* Cu 6-mer on monolayer hexagonal BN, unreacted with the surface: rev-vdW-DF2 (remark: the same calculation in r2SCAN+rVV10 missed its lab check; the flat form isn't level) energy of the heaped or upright form less the flat-lying form -0.12 eV
* Sn_4 on low-temperature (α) cristobalite SiO2(101), 4.9 F·nm⁻², unreacted with the surface: rev-vdW-DF2 (remark: the same calculation in r2SCAN+rVV10 missed its lab check; the flat form isn't level) energy of the heaped or upright form less the flat-lying form 0.00 eV